Calculated properties

We ran mBEEF on Co2Pt2Cu5 (space group Imm2) (remark: doubtful: it includes the strain energy of another functional's geometry) and found that its alloy formation enthalpy from the I4/mmm parent compounds Co4Cu5 and Pt4Cu5 is -60.63 meV/atom.